Calculated properties

Task: estimate the PBEsol + Landauer transport result for B at the Σ17 (530)[001] symmetric tilt grain boundary in bcc W (interstitial, 1.14 solute atoms per nm²) (remark: the same calculation in r2SCAN missed its lab check on pure metals' clean boundaries; may not be converged).
Answer: solute-induced increase in specific grain boundary resistance -0.12 fΩ m², RA product 1.28 fΩ m², mean electron reflection probability 54.1 % and conductance per area from the Landauer formula 0.4238 ×10¹⁵ S/m²

Q: What does DD-PBE0 on HSE06 geometries give for a Cr-on-Hf substitution (Cr_Hf) in ordered Hf₀.₅Zr₀.₅O₂ [Pc] (polar orthorhombic phase, Hf and Zr in alternate (001) planes, charge +1, spin 1/2, about C1 symmetry, nucleus: O with 1 Cr at 1.86 Å and 2 Zr at 2.10 to 2.21 Å, 1.86 Å from the atom with the most spin) (remark: may be spin-contaminated)?
A: The a_iso(¹⁷O) is 0.33 MHz, the ¹⁷O dipolar hyperfine coupling T (A∥ = a_iso + 2T) is -9.44 MHz, the electric quadrupole interaction constant eQV_zz/h of O-17 is -4.88 MHz and the Voronoi atomic spin population ρ is 0.028 electrons.

Q: What does ωB97M-V//ωB97X-D3(BJ) give for the gas-phase dissociation Ge(MeCp)2 → Ge(MeCp) + MeCp (remark: not checked against measurements)?
A: The energy required to break the bond at T = 0 K is 2.70 eV.

Q: What does HSE06 (partly with r²SCAN force constants) + T-matrix and Boltzmann transport give for W on Ge's site in rutile GeO2 [P42/mnm] (charge +1, 1 unpaired electron, no free-carrier scattering, 1e20 defects/cm³) (remark: the same calculation in r2SCAN missed its lab check on dopants that give free carriers; the defect's scattering is probably a little low; leaves out scattering by the defect's spin or reorientation)?
A: The lattice thermal conductivity perpendicular to the c axis at 300 K is 32.9 W m⁻¹ K⁻¹ and the lattice thermal conductivity along the c axis at 300 K is 54.5 W m⁻¹ K⁻¹.

Q: What does r2SCAN give for Bi on Ti's site in anatase TiO2 [I41/amd] (net spin 0 μB at charge +1 and 1 μB at charge 0) (remark: one charge is never the lowest (negative U); the carrier changes its orbital on the way; such barriers missed their lab check, and real ones can be far lower)?
A: The classical activation energy for electron capture at charge +1, from the CC diagram is 0.06 eV and the Eb (Marcus), electron capture, q = +1 is 0.06 eV.

Task: estimate the BEEF-vdW on rev-vdW-DF2 geometries result for an ordered monolayer of the phosphonic acid C6H7O3P (R-PO(OH)2 → RPO3H* + H*, R = phenyl, H* on a surface anion) on bare GaN(10-10) (2.43 molecules per nm², 2 per cell) (remark: this kind of calculation missed its lab check; such changes were mostly too negative; protons moved, so the layer isn't quite the equation's product).
Answer: work function shift relative to the uncoated surface, from the vacuum potential step in the absence of band bending 0.62 eV

Task: estimate the HSE06 on r²SCAN geometries result for an O atom (bonded to 1 In and 2 Ga at 1.85 to 2.15 Å) in amorphous oxide of In and Ga in the atomic ratio 1:5 (defect-free, quenched sample 7) (remark: such values missed their lab check; a learned potential made the glass).
Answer: C_Q (e²qQ/h) of ¹⁷O 4.58 MHz

Task: estimate the rev-vdW-DF2 result for an ordered monolayer of the amine C8H19N (R-NH2 → RNH2*, R = octyl) on bare monoclinic ZrO2(001) (2.48 molecules per nm², 2 per cell) (remark: includes a rearrangement of the surface).
Answer: tail gauche bond count 0 per cell, mean number of surface anchoring bonds 1 per molecule and mean molecule–substrate nitrogen–zirconium bond distance 2.37 Å

Task: estimate the r²SCAN-D4//ωB97X-D3(BJ) result for the gas-phase insertion Sn(CH3)4 + SiHCl → Sn(SiHClCH3)(CH3)3.
Answer: ΔH of reaction at 298 K -249.8 kJ mol⁻¹

Q: What does HSE06 give for Mg on Ga's site next to S on O's site in beta-Ga2O3 [C2/m] (charge 0, spin 1/2, on the O site with 3 Ga at a mean 1.91 Å and the Ga site with 6 O at a mean 2.00 Å, about C1 symmetry, nucleus: Ga with 3 O at 1.81 to 1.83 Å and 1 S at 2.21 Å, 2.21 Å from the atom with the most spin) (remark: this charge is never the stable one; the isotropic part lacks core polarization)?
A: The gallium-69 hyperfine parameter along the principal axis of weakest coupling is -45.4 MHz, the gallium-69 hyperfine parameter along the principal axis of second-strongest coupling is -48.0 MHz and the ⁶⁹Ga A-tensor eigenvalue of largest magnitude is -51.9 MHz.

Q: What does PBEsol ΔSCF on r²SCAN+rVV10 geometries give for a C atom (in C4H12N2Sb; bonded to 3 H and N; one of 4 alike) of the adsorbed product of the step O-H* + Sb(NMe2)3 → O-Sb(NMe2)2* + HNMe2 on (101) face of alpha-cristobalite SiO₂ carrying 4.9 hydroxyls per square nanometre as single silanols (coverage 0.61 per nm²) (remark: not checked against measurements; the product may have lower forms; less sure, as electrons probably drifted into a level that the hole pulls down)?
A: The core-level C 1s binding-energy shift (relative to C bonded to 3 H and N in gaseous Sb(NMe2)3) is 0.19 eV.

Q: What does r2SCAN give for Pt on Al's site in α-Al2O3 [R-3c] (net spin 1 μB at charge +2 and 0 μB at charge +1) (remark: one charge would lose its carrier to a band; such energies were too low in their lab check)?
A: The vertical luminescence energy for conduction-band electron capture, initial defect charge +2 is 6.69 eV and the E_opt (vertical), hole photoionization to the valence band from charge +2 is 0.46 eV.

Task: estimate the G0W0@ωB97X-D3(BJ)//ωB97X-D3(BJ) result for gaseous InMe2(GeH3) (name: (germyl)dimethylindium) (remark: not checked against measurements).
Answer: binding energy of occupied level 2 counted down from the HOMO, degenerate levels counted once 9.5 eV, binding energy of occupied level 3 counted down from the HOMO, degenerate levels counted once 11.8 eV, binding energy of occupied level 4 counted down from the HOMO, degenerate levels counted once 13.0 eV, binding energy of occupied level 5 counted down from the HOMO, degenerate levels counted once 13.8 eV, binding energy of occupied level 6 counted down from the HOMO, degenerate levels counted once 17.8 eV and binding energy of occupied level 7 counted down from the HOMO, degenerate levels counted once 21.6 eV

Task: estimate the LAK with a full core hole on r²SCAN geometries result for an O atom (neighbours Ga at 1.91 Å (which has 4 O), Zn at 2.05 Å (4 O), In at 2.27 Å (5 O), In at 2.32 Å (5 O); 2.73 Å from the defect) at an O vacancy (charge 0; the missing O was bonded to 3 In; nearest metals In at 1.7 Å, In at 1.9 Å, In at 2.0 Å, In at 3.6 Å and Zn at 3.7 Å) in amorphous oxide with a metal composition of In:Ga:Zn = 3:1:1 (1 eV broadening, energy scale calibrated to ZnO's measured peak) (remark: not checked against measurements; a learned potential made the glass).
Answer: O K-edge absorption intensity at the top of peak 1 of 2 (as a cross section) 1.13 Mb and O K-edge XAS intensity at the top of peak 2 of 2 (as a cross section) 0.74 Mb

Task: estimate the ωB97M-V/SMD//B3LYP-D4 result for the oxidation of the silicon model compound Si(SiH₃)₃–H at the Si–H bond with HO₂⁻ in water (no further explicit waters, etchant at 1 mol/L, multistep oxidation) (remark: this method missed its lab check; with so few waters the separated reactants lie too high, so the etchant seems too reactive).
Answer: relative Gibbs energy of the pre-reactive complex (25 °C, separated reactants as zero) 24.6 kJ mol⁻¹, ΔG(INT) vs. separated reactants (adduct, 25 °C) -8.0 kJ mol⁻¹ and product-complex free energy at 25 °C, referenced to the free reactants -418.8 kJ mol⁻¹

Q: What does PBE0-D3(BJ)/SMD//B3LYP-D4 give for the aqueous cleavage of the Si-C bond of Si(OH)2F-CH2SiH3 (a cluster model of SiC or SiCO) by HF with H3O⁺ (3 further explicit waters, etchant at 1 mol/L, its parts already together, associative path) (remark: this method missed its lab check)?
A: The Gibbs free energy of activation ΔG‡ at 25 °C for the greatest climb from the reactants or any previously reached minimum is 152.1 kJ mol⁻¹ and the common logarithm of the transition-state theory (TST) rate per bond per second with 1 molar pre-associated etchant at 25 °C is -13.9.